First-principles data

compound, symmetry, method, result
La2MgNi2, "Cmmm, orthorhombic", r2SCAN, free-carrier plasma energy without interband screening 3.66 eV; lowest bare plasma energy over all polarisations 2.98 eV; lowest-energy plasmon 11.01 eV; localized surface plasmon resonance quality factor −ε_1/ε_2 at 633 nm 0.32; α_s (opaque sample) 39 %; daylight transmittance of a 10 nm film 27 %
GaLi2Mg3Pt2, "P-4m2, tetragonal", r2SCAN, shortest Li–Ga distance 2.67 angstrom; shortest Li–Mg distance 2.67 angstrom; shortest Mg–Pt distance 2.68 angstrom
Y4ZnTe, Pnma, r2SCAN, occupation n_4d per Y atom 2.2; DOS-weighted average of E − E_F over occupied Y 4d states -1.39 eV; occupation n_3d per Zn atom 9.9; DOS-weighted average of E − E_F over occupied Zn 3d states -7.17 eV; occupation n_5s per Te atom 1.6; DOS-weighted average of E − E_F over occupied Te 5s states -12.46 eV
Ca2LaBiO6, P21/c, r2SCAN, ΔH_f -2.59 eV/atom
α-S, Fddd, r2SCAN+rVV10, mean atoms-in-molecules (AIM) charge on S 0.00 e
BaEuAg2S2F2, P4mm, r2SCAN, ρ × λ (worst axis) 419 ×10⁻¹⁶ Ω m²; spin polarization of the current 20 %
CoHfMgPt, "F-43m, cubic", r2SCAN, plasma energy 4.05 eV; root-mean-square Fermi velocity 5.74 ×10⁵ m/s; ρλ 18.0 ×10⁻¹⁶ Ω m²
Mo5Si2Ti, "P-4m2, tetragonal", r2SCAN, Im ε_inter at ħω = 3 eV 26; Im ε_inter at ħω = 5 eV 12
AlCrF6In, "C2, monoclinic", r2SCAN+U, net magnetic moment μ 0.44 Bohr magnetons per atom
C2Cs2NaO6, "R-3m, rhombohedral", r2SCAN, mean atoms-in-molecules (AIM) charge on Cs 0.89 e; mean atoms-in-molecules (AIM) charge on Na 0.92 e; mean atoms-in-molecules (AIM) charge on C 2.37 e; mean atoms-in-molecules (AIM) charge on O -1.24 e
W5Si3-type Cr5Si3, -, r2SCAN, free-carrier plasma energy without interband screening 1.42 eV; lowest-energy plasmon 21.88 eV; α_s (opaque sample) 45 %; daylight transmittance of a 10 nm film 20 %; average interband ε₂ between 800 and 2500 nm 36
C20H8Cl2N4O4, "P2_1/c, monoclinic", r2SCAN+SOC, r²SCAN bandgap including SOC 2.42 eV
Sc3Zr2, "R-3m, rhombohedral", r2SCAN, mean atoms-in-molecules (AIM) charge on Sc 0.69 e; mean atoms-in-molecules (AIM) charge on Zr -1.03 e
BNi6Sc2, "R-3m, rhombohedral", r2SCAN, shortest Ni–B distance 1.97 angstrom; shortest Sc–Ni distance 2.62 angstrom
AsBa2ClS3, "Pnma, orthorhombic", r2SCAN+rVV10, average volume per atom 27.8 Å^3/atom
BaIr4Se8, "C2/m, monoclinic", r2SCAN, C46 11.0 GPa